First-principles data

r²SCAN predicts that Ge segregated at the Σ3 (112)[1-10] symmetric tilt grain boundary in fcc Ir (solute swapped for an Ir atom 0.5 Å from the plane of the boundary, one per 0.72 nm² of boundary area) (remark: this method missed its lab check) has an energy change on moving the solute from a substitutional site in bulk Ir to the segregation site of -0.58 eV.